Calculated properties

Crystal  Symmetry  Theory  Result
cobalt(II) chromate (CoCrO<sub>4</sub>)  Cmcm  Boltzmann equation in r2SCAN+U  share of the lattice thermal conductivity that is tunnelling between modes at 300 K by the Boltzmann equation in r2SCAN+U 3.22 %; mean width of the phonons, as a share of their frequency, at 300 K by the Boltzmann equation in r2SCAN+U 1.76 %
Cu<sub>6</sub>MoO<sub>8</sub>  R-3  Boltzmann equation in r2SCAN+U  share of the lattice thermal conductivity that is tunnelling between modes at 300 K by the Boltzmann equation in r2SCAN+U 2.23 %; mean width of the phonons, as a share of their frequency, at 300 K by the Boltzmann equation in r2SCAN+U 1.04 %
FeSbO4  Cmmm  Boltzmann equation in r2SCAN+U  share of the lattice thermal conductivity that is tunnelling between modes at 300 K by the Boltzmann equation in r2SCAN+U 1.00 %; mean width of the phonons, as a share of their frequency, at 300 K by the Boltzmann equation in r2SCAN+U 1.00 %
magnesium chromite (MgCr<sub>2</sub>O<sub>4</sub>)  Fd-3m  Boltzmann equation in r2SCAN+U  share of the lattice thermal conductivity that is tunnelling between modes at 300 K by the Boltzmann equation in r2SCAN+U 1.27 %; mean width of the phonons, as a share of their frequency, at 300 K by the Boltzmann equation in r2SCAN+U 0.43 %
double perovskite Ba<sub>2</sub>MnMoO<sub>6</sub>  -  Boltzmann equation in r2SCAN+U  share of the lattice thermal conductivity that is tunnelling between modes at 300 K by the Boltzmann equation in r2SCAN+U 9.94 %; mean width of the phonons, as a share of their frequency, at 300 K by the Boltzmann equation in r2SCAN+U 2.89 %
CuWO<sub>3</sub>F<sub>2</sub>  P2<sub>1</sub>/m  Boltzmann equation in r2SCAN+U  share of the lattice thermal conductivity that is tunnelling between modes at 300 K by the Boltzmann equation in r2SCAN+U 14.93 %; mean width of the phonons, as a share of their frequency, at 300 K by the Boltzmann equation in r2SCAN+U 4.02 %
ZrWO<sub>4</sub>  I4<sub>1</sub>/amd  Boltzmann equation in r2SCAN+U  share of the lattice thermal conductivity that is tunnelling between modes at 300 K by the Boltzmann equation in r2SCAN+U 7.70 %; mean width of the phonons, as a share of their frequency, at 300 K by the Boltzmann equation in r2SCAN+U 2.43 %
LiVF<sub>3</sub>  R3c  Boltzmann equation in r2SCAN+U  share of the lattice thermal conductivity that is tunnelling between modes at 300 K by the Boltzmann equation in r2SCAN+U 18.00 %; mean width of the phonons, as a share of their frequency, at 300 K by the Boltzmann equation in r2SCAN+U 4.00 %
nickel niobate (NiNb<sub>2</sub>O<sub>6</sub>)  Pbcn  Boltzmann equation in r2SCAN+U  share of the lattice thermal conductivity that is tunnelling between modes at 300 K by the Boltzmann equation in r2SCAN+U 9.00 %; mean width of the phonons, as a share of their frequency, at 300 K by the Boltzmann equation in r2SCAN+U 1.80 %
Cu<sub>4</sub>Mo<sub>5</sub>O<sub>17</sub>  P-1  Boltzmann equation in r2SCAN+U  share of the lattice thermal conductivity that is tunnelling between modes at 300 K by the Boltzmann equation in r2SCAN+U 40.90 %; ratio of the best direction's lattice thermal conductivity to the worst's at 300 K by the Boltzmann equation in r2SCAN+U 1.38; lattice thermal conductivity in its worst direction at 300 K by the Boltzmann equation in r2SCAN+U 0.97 W/(m K); mean width of the phonons, as a share of their frequency, at 300 K by the Boltzmann equation in r2SCAN+U 5.45 %; mean lattice thermal conductivity in r2SCAN+U at 300 K in grains of 20 nm 0.798 W/(m K)
Ca<sub>2</sub>V<sub>3</sub>O<sub>8</sub>  C2/m  Boltzmann equation in r2SCAN+U  share of the lattice thermal conductivity that is tunnelling between modes at 300 K by the Boltzmann equation in r2SCAN+U 10.10 %; mean width of the phonons, as a share of their frequency, in r2SCAN+U at 300 K 3.5 %
manganese orthotitanate (Mn<sub>2</sub>TiO<sub>4</sub>)  P4<sub>3</sub>22  Boltzmann equation in r2SCAN+U  share of the lattice thermal conductivity that is tunnelling between modes at 300 K by the Boltzmann equation in r2SCAN+U 9.69 %; mean width of the phonons, as a share of their frequency, in r2SCAN+U at 300 K 3.1 %